DFT results

r2SCAN predicts that an O atom (bonded to 1 In, 1 Ga and 1 Zn; to 1 In and 1 Ga without the defect; 2.62 Å from the defect) at an O vacancy holding two H (charge 0; as two H on metals; the missing O was bonded to 2 In, 1 Ga and 1 Zn; nearest metals Ga at 1.7 Å, Zn at 2.0 Å, In at 2.2 Å, In at 2.6 Å and Zn at 3.3 Å) in amorphous InGaZnO4 quenched at 3 K/ps (remark: such values missed their lab check; a learned potential made the glass) has a C_Q (e²qQ/h) of ¹⁷O of 4.01 MHz and an EFG asymmetry parameter η of 0.82.